Simulation summary

* Br-covered Si(111) at 7.8 Br atoms/nm², starting from the clean (2×2) reconstruction with adatoms and rest atoms, reaction 1/2 Br2(g) → Br(surface), 1.53 nm² supercell: r²SCAN+rVV10 (remark: this method missed its lab check on metals; a rebuilt layer, which a real surface needn't reach) mean reaction energy (from zero up to this coverage) -2.34 eV, mean reaction energy (from 5.2 per nm² up to this coverage) -2.26 eV
* Ge(110), with one H on each top Ge atom, after adsorbing 4.4 H per nm², reaction 1/2 H2(g) → H(surface), 1.36 nm² cell: RPBE//r²SCAN+rVV10 (remark: r2SCAN+rVV10 missed its lab check on metals; a rebuilt layer, which a real surface needn't reach) mean reaction energy (from zero up to this coverage) 0.23 eV
* initially bare GaN(10-10), after replacing 2 N by 3 O at 6.1 places per nm², reaction 2 N(surface) + 3/2 O2(g) → 3 O(surface) + N2(g), 0.99 nm² supercell: HSE06//r²SCAN+rVV10 (remark: not checked against measurements) mean reaction energy (from zero up to this coverage) -8.23 eV
* initially clean rutile GeO2(110) with 0.9 adsorbed HCl molecules per nm², reaction HCl(g) → HCl(surface, split or whole), 1.07 nm² supercell: r²SCAN+rVV10 (remark: not checked against measurements; sensitive to the slab's thickness) mean reaction energy (from zero up to this coverage) -1.84 eV
* initially bare Rh(111), after adsorbing 12.1 N per nm², reaction NH3(g) → N(surface) + 3/2 H2(g), 0.75 nm² cell: r²SCAN+rVV10 (remark: this method missed its lab check; a rebuilt layer, which a real surface needn't reach; r2SCAN+rVV10's magnetism here may be an artefact) mean reaction energy (from zero up to this coverage) 1.23 eV
* initially bare Ru(0001), after adsorbing 4.0 I per nm², reaction I(g) → I(surface), 0.76 nm² cell: rev-vdW-DF2//r²SCAN+rVV10 (remark: r2SCAN+rVV10 missed its lab check) mean reaction energy (from zero up to this coverage) -3.62 eV
* Cl-covered Pd(111) at a coverage of 5.1 Cl atoms/nm², starting from the clean surface, reaction HCl(g) → Cl(surface) + 1/2 H2(g), 0.79 nm² supercell: r²SCAN+rVV10 (remark: this method missed its lab check; its electronic state is in doubt; r2SCAN+rVV10's magnetism here may be an artefact) mean reaction energy (from zero up to this coverage) -1.10 eV